DFT results

| compound | symmetry | method | result |
|---|---|---|---|
| double perovskite Sr2CuTeO6 | - | r2SCAN+U+rVV10 | bipolar splitting energy 0.00 eV |
| MgGa2SiN4 | I-42m, no. 121 | r²SCAN | volume 10.9 Å^3/atom |
| platinum scandium oxide (Pt2Sc2O7) | Fd-3m, no. 227 | the RPA on the bulk modulus (on r2SCAN's orbitals) | B_RPA 229 GPa |
| bismuth scandium oxide (BiScO4) | Cmmm, no. 65 | r²SCAN | volume 12.9 Å^3/atom |